Calculated properties

cyclo[C(CC)CCCCHCH](ads) → CCHCHC(CC)CC(ads) on Ru(10-11) by rev-vdW-DF2 -> breaking C–C bond length in the transition state 1.93 Å, abs(ν_imag) at the TS, rigid slab 533 cm⁻¹, net adsorbate charge at the transition state from Bader analysis -1.77 e, ΔE_ZPE‡ for the forward reaction -0.10 eV